crystal	symmetry	system	functional	remark	net magnetic moment [μB/atom]	experiment
RaCr$_2$Bi$_2$ intermetallic	I4/mmm	(110) biaxial strain, ε = +1%	GGA-PBEsol	-	0.00	-
Mo4ReS9Te	Cm	-1.6% biaxial strain in the (001) plane	rVV10	-	0.03	-
CrMg$_3$ intermetallic	I4/mmm	-	r2SCAN+rVV10	-	1.07	-
CrOF$_2$	P4/mmm	-	GGA-PBEsol	not the ground state	0.50	-
Ti$_2$NbCu$_6$Al$_3$ intermetallic	P4/mmm	(001) biaxial strain, ε = -1%	GGA-PBEsol	doubtful	0.08	-
rutile vanadium(IV) oxide	P4$_2$/mnm	uniaxial strain ∥ [110]: -0.75%	GGA-PBEsol	-	0.33	-
YNi2TaO6	R3	on the lattice of ScNi2TaO6	r²SCAN	-	0.00	-
scandium nickel oxide (ScNiO$_3$)	Pnma	AFM, alternating (010) planes	HSE	-	0.00	-
Co$_6$Sn$_5$Al intermetallic	Cmmm	-	r²SCAN	-	0.45	-
Co$_3$V$_4$O$_6$F$_6$	C2	-	PBE+U	-	0.16	-
ScMnGe	Pnma	-	GGA-PBEsol	not the ground state	0.66	-
SrCaFePbO$_6$	F-43m	-	LDA (VWN)	-	0.34	-
ErHf2Ga4	I4/mmm	-	MS-B86bl	-	0.41	-
molybdenum chromium palladium nitride (Mo$_2$CrPdN)	P4/mmm	-	MN15-L	doubtful	0.24	-
Ba$_2$Mg$_4$CoPt intermetallic	Pm	-	r²SCAN	-	0.18	-
HfMnAu$_6$ intermetallic	C2/m	uniaxial strain ∥ [010]: +3.6%	HSE	-	0.58	-
titanium vanadium tin sulfide (TiV$_2$SnS$_8$)	P2/m	-	LDA	-	0.14	-
FePd$_2$Ni intermetallic	P2/m	under 4 GPa pressure	MN15-L	-	1.15	-
Fe3Co4Mn3	P3m1	-	optB86b-vdW	-	2.38	-
B20 manganese silicide	P2$_1$3	uniaxially strained by +1.5% along [001], zero transverse strain	GGA-PBEsol	-	0.47	unstrained MnSi (P213): saturation moment per atom = 0.2 μB (magnetization measurement)
MnFeCo$_{20}$Pt$_2$ intermetallic	Amm2	-	HSE	-	1.85	-
MgMnCoPt intermetallic	P-42m	(100) plane strained biaxially by +2%, remaining dimensions unchanged	HSE	-	1.52	-
iron magnesium germanide (FeMg$_6$Ge$_2$)	P-62m	-	LDA	-	0.20	-
LiNbCoAl intermetallic	P4$_2$/mmc	-	r²SCAN	-	0.16	-